{"compound": "a-Al2O3 with a surface OH coverage of 7.2 per nm²", "system": "reaction [C6H5N]H* + Ru(EtCp)2 → [C6H5N]Ru(EtCp)* + EtCpH (Ru(EtCp)2 = bis(ethylcyclopentadienyl)ruthenium) at a full inhibitor layer of aniline (bound by aniline + OH* → C6H6N* + H2O; 4.5 per nm²), less one molecule per cell,, 1.11 nm² cell, gas at 10 Pa", "method": "transition-state theory on r2SCAN+rVV10", "remark": "not checked against measurements; a higher saddle may lie on the way; crowded by its periodic images; one patch of a glass that a learned potential made; the slab has a lower form; with estimated vibrations", "Arrhenius activation energy of the reaction from the adsorbed state (250 °C) [eV]": 3.84, "log10 of the prefactor of the reaction from the adsorbed state in s⁻¹ (250 °C)": 11.9, "log10 of the rate constant of the reaction from the adsorbed state in s⁻¹ (250 °C)": -25.1}
{"compound": "bare WC(0001), ending in W", "system": "reaction Ru(EtCp)2 → C14H17Ru* + H* (by C-H scission; Ru(EtCp)2 = bis(ethylcyclopentadienyl)ruthenium) at a full inhibitor layer of aniline (bound by aniline → C6H6N* + ½ H2; 3.4 per nm²), less one molecule per cell,, 0.88 nm² cell, gas at 10 Pa", "method": "transition-state theory on r2SCAN+rVV10", "remark": "not checked against measurements; crowded by its periodic images; with estimated vibrations", "Arrhenius activation energy of the reaction from the adsorbed state (250 °C) [eV]": 0.34, "log10 of the prefactor of the reaction from the adsorbed state in s⁻¹ (250 °C)": 13.4, "log10 of the rate constant of the reaction from the adsorbed state in s⁻¹ (250 °C)": 10.2}
{"compound": "a-SiO2 with a surface OH coverage of 4.1 per nm²", "system": "reaction O-H* + Ru(tmm)(CO)3 → O-Ru(CO)3(tmm·H)* (Ru(tmm)(CO)3 = tricarbonyl(trimethylenemethane)ruthenium) at a full inhibitor layer of (3-aminopropyl)triethoxysilane (bound by APTES + H* → SiC7H18NO2* + C2H6O; 1.4 per nm²), less one molecule per cell,, 1.45 nm² cell, gas at 10 Pa", "method": "transition-state theory on HSE06-D3(BJ)//r2SCAN+rVV10", "remark": "not checked against measurements; from a constrained structure, not a true saddle; one patch of a glass that a learned potential made; the slab has a lower form; with estimated vibrations", "Arrhenius activation energy of the reaction from the adsorbed state (250 °C) [eV]": 1.50, "log10 of the rate constant of the reaction from the adsorbed state in s⁻¹ (250 °C)": -2.5, "log10 of the reverse rate constant in s⁻¹ (250 °C)": -0.7, "log10 of the forward rate per site in s⁻¹, ignoring the reverse reaction (250 °C)": -8.5}
{"compound": "amorphous Si3N4 surface with 4.3 NH2 nm⁻² and 4.3 NH nm⁻²", "system": "reaction [C5H7O2]* + Mo(PhEt)2 → [C5H7O2]Mo(PhEt)* + PhEt (Mo(PhEt)2 = bis(ethylbenzene)molybdenum) at a full inhibitor layer of acetylacetone (enol) (bound by Hacac + NH2* → C5H7O2* + NH3; 3.4 per nm²), 1.16 nm² cell, gas at 10 Pa", "method": "transition-state theory on rev-vdW-DF2//r2SCAN+rVV10", "remark": "not checked against measurements; from a constrained structure, not a true saddle; its edge-sharing tetrahedra may be unusually reactive; one patch of a glass that a learned potential made; the products lie above the transition state; the slab has a lower form; with estimated vibrations", "Arrhenius activation energy of the reaction from the adsorbed state (250 °C) [eV]": 1.84, "log10 of the rate constant of the reaction from the adsorbed state in s⁻¹ (250 °C)": -6.2, "log10 of the reaction probability per collision (250 °C)": -18.6}
{"compound": "bare Mo(110)", "system": "reaction Hf(NMe2)4 → C8H23HfN4* + H* (by C-H scission; Hf(NMe2)4 = tetrakis(dimethylamido)hafnium) at a full inhibitor layer of acetylacetone (enol) (bound by Hacac → C5H7O2* + ½ H2; 3.3 per nm²), 1.54 nm² cell, gas at 10 Pa", "method": "transition-state theory on r2SCAN+rVV10", "remark": "not checked against measurements; with estimated vibrations", "Arrhenius activation energy of the reaction from the adsorbed state (250 °C) [eV]": 2.12, "log10 of the prefactor of the reaction from the adsorbed state in s⁻¹ (250 °C)": 9.1, "log10 of the rate constant of the reaction from the adsorbed state in s⁻¹ (250 °C)": -11.3, "log10 of the reaction probability per collision (250 °C)": -24.2}
{"compound": "pristine Cu(111)", "system": "reaction [C5HF6O2]* + Ru(tmm)(CO)3 → [C5HF6O2]Ru(tmm)(CO)2* + CO (Ru(tmm)(CO)3 = tricarbonyl(trimethylenemethane)ruthenium) at a full inhibitor layer of hexafluoroacetylacetone (enol) (bound by Hhfac → C5HO2F6* + ½ H2; 2.7 per nm²), 1.48 nm² cell, gas at 10 Pa", "method": "transition-state theory on rev-vdW-DF2//r2SCAN+rVV10", "remark": "not checked against measurements; an unconfirmed saddle; with estimated vibrations", "Arrhenius activation energy of the reaction from the adsorbed state (250 °C) [eV]": 2.23, "log10 of the rate constant of the reaction from the adsorbed state in s⁻¹ (250 °C)": -8.5, "log10 of the reverse rate constant in s⁻¹ (250 °C)": 8.3, "log10 of the reaction probability per collision (250 °C)": -24.1}
{"compound": "OH-terminated a-WO3 (4.1 OH/nm²) as a model for tungsten native oxide", "system": "reaction O-H* + HfCl4 → O-HfCl3* + HCl at a full inhibitor layer of (dimethylamino)trimethylsilane (bound by SiMe3(NMe2) + H* → SiC3H9* + C2H7N; 2.7 per nm²), less one molecule per cell,, 1.46 nm² cell, gas at 10 Pa", "method": "transition-state theory on r2SCAN+rVV10", "remark": "not checked against measurements; from a constrained structure, not a true saddle; one patch of a glass that a learned potential made; with estimated vibrations", "Arrhenius activation energy of the reaction from the adsorbed state (250 °C) [eV]": 1.64, "log10 of the prefactor of the reaction from the adsorbed state in s⁻¹ (250 °C)": 13.0, "log10 of the rate constant of the reaction from the adsorbed state in s⁻¹ (250 °C)": -2.9, "log10 of the reaction probability per collision (250 °C)": -10.0}
{"compound": "pristine W(110)", "system": "reaction Ru(tmm)(CO)3 → C7H5O3Ru* + H* (by C-H scission; Ru(tmm)(CO)3 = tricarbonyl(trimethylenemethane)ruthenium) at a full inhibitor layer of ethanol (bound by EtOH → C2H5O* + ½ H2; 6.7 per nm²), less one molecule per cell,, 1.48 nm² cell, gas at 10 Pa", "method": "transition-state theory on r2SCAN+rVV10", "remark": "not checked against measurements; other bonds change too; the inhibitors move aside, over an unknown barrier; the reference layer relaxed to a lower form; with estimated vibrations", "Arrhenius activation energy of the reaction from the adsorbed state (250 °C) [eV]": 0.36, "log10 of the prefactor of the reaction from the adsorbed state in s⁻¹ (250 °C)": 10.3, "log10 of the rate constant of the reaction from the adsorbed state in s⁻¹ (250 °C)": 6.9, "log10 of the reverse rate constant in s⁻¹ (250 °C)": 8.7, "log10 of the reaction probability per collision (250 °C)": -7.8}